Within rev-vdW-DF2, CH$_{3}$N(C)CH$_{2}$ adsorbed on the Ru (0001) facet is found to have a Bader net charge Q$_{ads}$ of -0.58 e, an adsorption-induced work function shift Δφ for a surface area of 1.02 nm² per adsorbate of -0.79 eV and a highest adsorbate normal-mode frequency (harmonic approximation) of 3043 1/cm.
Within rev-vdW-DF2, CH$_{2}$OH on the Si-terminated (021) facet of TiSi$_{2}$ in the C49 structure (axis convention a < c < b) is found to have a Bader net charge Q$_{ads}$ of -0.67 e, an adsorption-induced work function shift Δφ for a surface area of 1.36 nm² per adsorbate of -0.34 eV and a highest adsorbate normal-mode frequency (harmonic approximation) of 3460 1/cm.
cyclo[C(CCH)CHCHCHCH]* on Al/Co-terminated CoAl(110) was studied in rev-vdW-DF2, where its Bader net charge Q$_{ads}$ equals -1.89 e, its adsorption-induced work function shift Δφ for a surface area of 0.91 nm² per adsorbate equals -0.78 eV and its highest adsorbate normal-mode frequency (harmonic approximation) equals 3083 1/cm.
GaEt3 adsorbed on hydroxylated wurtzite ZnO(10-10), with 3.0 terminal OH, 3.0 bridging OH and 3.0 H2O per nm² (intact molecule, surface coverage 0.75 nm^-2) was studied in r2SCAN+rVV10, where its sum of the net atomic Bader charges over the adsorbate equals -0.06 e and its ΔE$_{vac}$ on adsorption equals 0.45 eV.